Simulation summary

According to r²SCAN, Os$_{2}$BeB (osmium beryllium boride) (#187) has a net magnetic moment of 0.00 μB per atom.
At the BEEF-vdW level, MoTcP$_{2}$ (molybdenum technetium phosphide) (#187) (compare: mixture) shows a formation energy in BEEF-vdW of -0.555 eV per atom, a spread of the formation energy over BEEF-vdW's ensemble of 0.156 eV per atom, a spread of the energy above the mixture of its competing phases of 16 meV per atom and a share of the ensemble in which it lies below the mixture of its competing phases of 1 %.
According to HSE, KNbTe$_{2}$ (potassium niobium telluride) (#187) has a calculated band gap of 0.98 eV.
At the r²SCAN+rVV10 level, LiSrSb (P63/mmc) shows a density-of-states mass of the electrons of 1.187 mₑ, an electron mass in the lightest direction of 0.30 mₑ, an electron mass in the heaviest direction of 0.956 mₑ, an electrons' distance to the next band at their edge of 0.78 eV, a density-of-states mass of the holes of 0.428 mₑ and a hole mass in the lightest direction of 0.14 mₑ.
According to r²SCAN, Sr$_{2}$HfSnO$_{6}$ (strontium hafnium tin oxide) (#11) has a density of 7.02 g/cm³, an energy above competing phases of -5 meV/atom and a cohesive energy of 6.10 eV/atom.
At the r²SCAN level, Li$_{4}$ReRhSi$_{2}$ (lithium rhenium rhodium silicide) (#160) shows a volume of 13.3 Å³ per atom.
At the r²SCAN level, LiCa$_{3}$RuO$_{6}$ (lithium calcium ruthenium oxide) (#167) shows a formation energy of -2.52 eV per atom.
According to r²SCAN, the Ca-Pt-Au compound CaPt$_{2}$Au$_{3}$ (#191) has a density of 14.41 g/cm³, an energy above competing phases of 79 meV/atom, a cohesive energy of 4.39 eV/atom and a states at Fermi level of 0.32 per eV per atom.